## SiH2 adsorbed on OH-terminated amorphous HfO2 (6.7 OH nm⁻²), coverage 0.84 per nm², intact
r2SCAN+rVV10 results
remark: one small patch, and a learned potential made the glass; at best metastable, as a reacted form is lower in r2SCAN+rVV10; a bond of the surface opens
shortest Si(adsorbate)-Hf(surface) bond length: 2.61 angstrom
shortest H(adsorbate)-Hf(surface) bond length: 2.21 angstrom
shortest Si(adsorbate)-O(surface) bond length: 1.75 angstrom
maximum change in Si–H bond length upon adsorption: 0.141 angstrom